Computed values

2×1-reconstructed (100) face of silicon with each row consisting of identically oriented NH₂–Si–Si–H dimers, band of the Si-N stretch of NH2 bonded to Si (mixed with the motion of the slab's own bonds; 3 modes per cell) at the reacting site before the step N-H* + MoO2Cl2 → N-MoO2Cl* + HCl, A_cell = 1.2 nm²; PBEsol; harmonic vibrational frequency (intensity-weighted average): 797 cm⁻¹
β-Si3N4(0001) with 6.0 NH2 and 6.0 NH per nm², band of the wag of NH2 bonded to Hf and Si (the 2nd highest in wavenumber of 3 such; one mode per cell) at the reacting site before the step N-HfCl3* + NH3 → N-HfCl2(NH2)* + HCl (earlier: HfCl4 binds at N-H and loses Cl as HCl), 1.5 nm² cell; r2SCAN+rVV10 (remark: such values missed their lab check in r2SCAN+rVV10); band position (harmonic approximation): 909 cm⁻¹
wurtzite GaN [P6₃mc], P-on-N substitution complexed with the H interstitial, charge -1, Cs symmetry, local vibrational mode: the 3rd highest of 3; PBEsol at r2SCAN's lattice; harmonic wavenumber ν̃: 1162 cm⁻¹
cubic diamond (C), Si on a lattice site complexed with a C self-interstitial, charge -2, Cs symmetry, local vibrational mode: the highest of 2, mainly a stretch of C-C; PBEsol at r2SCAN's lattice; harmonic wavenumber ν̃: 1834 cm⁻¹
OH-covered monoclinic HfO₂(-111) (2.3 terminal OH nm⁻², 2.3 bridging OH nm⁻²), band of the bend of CH bonded to two C (mixed with the bend of NH bonded to C and Hf; C-C stretch of CH bonded to two C; the 3rd highest in wavenumber of 9 such; one mode per cell) at the reacting site after the step OH* + aniline → NHPh* + H2O, A_cell = 1.3 nm²; rev-vdW-DF2 (remark: such values missed their lab check in r2SCAN+rVV10; the product may have lower forms); band position (harmonic approximation): 1304 cm⁻¹
gaseous SiH(OH)⁺, doublet, cation of: hydrido(hydroxo)silicon; ωB97X-D3(BJ); harmonic wave number ν̃ of vibration 1 of 6 in order of increasing energy: 532 cm⁻¹; harmonic wave number ν̃ of vibration 2 of 6 in order of increasing energy: 581 cm⁻¹; harmonic wave number ν̃ of vibration 3 of 6 in order of increasing energy: 717 cm⁻¹; harmonic wave number ν̃ of vibration 4 of 6 in order of increasing energy: 1081 cm⁻¹; harmonic wave number ν̃ of vibration 5 of 6 in order of increasing energy: 2094 cm⁻¹; harmonic wave number ν̃ of vibration 6 of 6 in order of increasing energy: 3825 cm⁻¹
a-SiO₂ (4.1 OH/nm²), band of the Si-H stretch of SiH bonded to Cl and two O (one mode per cell) at the reacting site after the step O-SiHCl2* + H2O → O-SiHCl(OH)* + HCl (earlier: SiHCl3 binds at O-H and loses Cl as HCl), A_cell = 1.5 nm²; r2SCAN+rVV10 (remark: such values missed their lab check in r2SCAN+rVV10; one small patch, and a learned potential made the glass; the product may have lower forms); band position (harmonic approximation): 2315 cm⁻¹; ν_anh (Morse estimate): 2240 cm⁻¹; ω_harm (D in place of H): 1667 cm⁻¹
4H-SiC, Si vacancy complexed with the H interstitial, 4H polytype, charge -2, C1 but nearly Cs symmetry, local vibrational mode: the highest of 3, mainly a stretch of C-H; PBEsol at r2SCAN's lattice; harmonic wavenumber ν̃: 2826 cm⁻¹
clean Si0.75Ge0.25(001)-2×1, band of the umbrella of GeH3 bonded to Si (one mode per cell) at the reacting site after the step GeH4(g) → GeH3* + H* (at the two atoms of one dimer (bare Si and bare Si)), A_cell = 2.4 nm²; r2SCAN+rVV10 (remark: the product may have lower forms); band position (harmonic approximation): 773 cm⁻¹; ω_harm (D in place of H): 554 cm⁻¹
ordered Hf₀.₅Zr₀.₅O₂ [Pc], Sc-on-Hf substitution complexed with the H interstitial, polar orthorhombic phase, Hf and Zr in alternate (001) planes, charge -2, C1 symmetry, local vibrational mode: the highest of 3; RPBE at r2SCAN's lattice; harmonic wavenumber ν̃: 1534 cm⁻¹
bare Ru(0001), band of the umbrella of CH3 bonded to C (one mode per cell) at the reacting site after the step EtSH → SEt* + H* (EtSH dissociates at a bond to H), 1.0 nm² cell; PBEsol (remark: such values missed their lab check in r2SCAN+rVV10; the product may have lower forms); band position (harmonic approximation): 1331 cm⁻¹
baddeleyite (ZrO₂), N-on-O substitution complexed with the H interstitial, charge +2, at a 3-fold site of O, C1 symmetry, local vibrational mode: the highest of 3, mainly a stretch of N-H; HSE06 at r2SCAN's lattice; harmonic wavenumber ν̃: 3440 cm⁻¹
α-Al2O3 [R-3c], C on O's site, charge +3, C1 symmetry, local vibrational mode: the highest of 2; RPBE at r2SCAN's lattice (remark: its lab check passed, but had no case like this); harmonic wavenumber ν̃: 1009 cm⁻¹
AlN(10-10) surface with each top-layer Al capped by one NH₂ and each top-layer N by one H, band of the antisymmetric N-H stretch of weakly hydrogen-bonded NH2 bonded to Al (4 modes per cell) at the reacting site before the step N-H* + Hf(NMe2)4 → N-Hf(NMe2)3* + HNMe2, A_cell = 0.9 nm²; r2SCAN+rVV10; harmonic vibrational frequency (intensity-weighted average): 3554 cm⁻¹; ω_harm (D in place of H): 2613 cm⁻¹
gaseous GaFI⁻, singlet, anion of: fluoroiodogallium; ωB97X-D3(BJ); harmonic wave number ν̃ of vibration 1 of 3 in order of increasing energy: 108 cm⁻¹; harmonic wave number ν̃ of vibration 2 of 3 in order of increasing energy: 165 cm⁻¹; harmonic wave number ν̃ of vibration 3 of 3 in order of increasing energy: 517 cm⁻¹
clean Si0.5Ge0.5(001)-2×1, band of the bend of SiH bonded to Ge and two Si (2 modes per cell) at the reacting site after the step AsH3(g) → AsH2* + H* (at the two atoms of one dimer (bare Si and bare Si)), A_cell = 2.5 nm²; r2SCAN+rVV10 (remark: the product may have lower forms); harmonic vibrational frequency (intensity-weighted average): 616 cm⁻¹; ω_harm (D in place of H): 462 cm⁻¹
gaseous CdCl2, name: cadmium dichloride; ωB97X-D3(BJ); harmonic wave number ν̃ of vibration 1 of 4 in order of increasing energy: 90 cm⁻¹; harmonic wave number ν̃ of vibration 2 of 4 in order of increasing energy: 90 cm⁻¹; harmonic wave number ν̃ of vibration 3 of 4 in order of increasing energy: 340 cm⁻¹; harmonic wave number ν̃ of vibration 4 of 4 in order of increasing energy: 434 cm⁻¹
hydroxylated hexagonal La2O3(0001), with 10.0 OH per nm², band of the bend of OH bonded to three La (mixed with the skeletal bend at OH bonded to three La; antisymmetric La-O stretch of OH bonded to three La; the 6th highest in wavenumber of 6 such; 10 modes per cell), 1.2 nm² cell; rev-vdW-DF2 (remark: such values missed their lab check in r2SCAN+rVV10; one of several forms of this termination; less sure, as it couples to atoms that were held); harmonic vibrational frequency (intensity-weighted average): 398 cm⁻¹
2H-WSe2 [P63/mmc], N on Se's site next to interstitial H, 2H polytype, at the measured lattice, charge 0, C3v symmetry, local vibrational mode: the 2nd highest of 5, a bend or wag of H across its bond to N, 2-fold degenerate; PBEsol; harmonic wavenumber ν̃: 870 cm⁻¹
diamond-cubic Ge [Fd-3m], interstitial F next to interstitial H, at the measured lattice, charge 0, C3v symmetry, local vibrational mode: the 2nd highest of 3, mainly a stretch of Ge-F; r2SCAN (remark: the structure may be metastable in r2SCAN); harmonic wavenumber ν̃: 442 cm⁻¹; vibrational wavenumber in the harmonic approximation using a cell with 64 sites and a single k point: 439 cm⁻¹